Simulation summary

With DFT-r2SCAN, we obtain for Cl diffusing interstitially in hexagonal V₂AlC (vanadium aluminum carbide) (P6₃/mmc, hexagonal) (barrier-top configuration for diffusion confined to the (001) plane, Cl bonded to 3 V, 3 Al, 1 C) a shortest Cl-V distance of 2.16 Å, a shortest Cl-Al distance of 2.22 Å, a shortest Cl-C distance of 2.66 Å, a distance of Cl from the nearest ideal Al site of 1.73 Å and a length of Cl's hop of 1.81 Å.